Computed values

1. orthorhombic SrAg2SnS4 in No. 23: crystal optics for second-harmonic generation (r²SCAN+rVV10's bands, shifted to HSE06's gap) shortest phase-matching SHG output wavelength 1295 nm, optical birefringence at 1550 nm 0.275